Compound & Symmetry & Functional & Remark & Magnetic moment [μB/atom] \\
\hline
Na$_{3}$TaS$_{4}$ & P$\bar{4}$2$_{1}$c & r2SCAN+rVV10 & - & 0.00 \\
PtGeO$_{4}$ & I4$_{1}$md & DFT (r2SCAN) & - & 0.00 \\
RbFeH$_{3}$ & P6$_{3}$/mmc & DFT (r2SCAN) & the magnetic order is undecided & 0.45 \\
LaYbIn4 & P-6m2 & DFT-PBE & - & 0.00 \\
Rh3Sn & I4/mmm & DFT (r2SCAN) & - & 0.22 \\
W$_{4}$Tc & I4/m & DFT (r2SCAN) & - & 0.00 \\
RbLiTeS3O12 & P63 & DFT (r2SCAN) & - & 0.00 \\
ThRuSn & Pnma & DFT (r2SCAN) & - & 0.00 \\